triclinic Tl3GeTe3 in P-1 / r2SCAN / density: 7.13 g/cm³ / energy above competing phases: -18 meV/atom / cohesive energy: 2.73 eV/atom; vs measured: density 7.68 g/cm³ (triclinic, X-ray density)
Gd2ReO5 in P4/n / r2SCAN / density: 9.18 g/cm³ / energy above competing phases: -14 meV/atom / cohesive energy: 6.74 eV/atom
BaSrZrSnO6 in F-43m / r2SCAN+rVV10 / density: 6.29 g/cm³ / energy above competing phases: 21 meV/atom / cohesive energy: 6.18 eV/atom
ZnAl2GeN4 in I-42m / r2SCAN / density: 4.74 g/cm³ / energy above competing phases: 9 meV/atom / cohesive energy: 4.94 eV/atom
ZnAl2Se4 in I-4 / r2SCAN+rVV10 / density: 4.35 g/cm³ / energy above competing phases: -29 meV/atom / cohesive energy: 3.83 eV/atom; vs measured: density 4.37 g/cm³ (chalcopyrite type)
tetragonal ZrBi2 in I4/mmm / r2SCAN+rVV10 / density: 11.01 g/cm³ / energy above competing phases: 85 meV/atom / cohesive energy: 3.99 eV/atom / states at Fermi level: 0.49 per eV per atom
Hf5Sn3 in P63/mcm / r2SCAN+rVV10 / density: 12.01 g/cm³ / energy above competing phases: -25 meV/atom / cohesive energy: 5.95 eV/atom / states at Fermi level: 0.45 per eV per atom
monoclinic CuV(PO4)2 in P21/m / r2SCAN+U / density: 3.75 g/cm³ / energy above competing phases: 33 meV/atom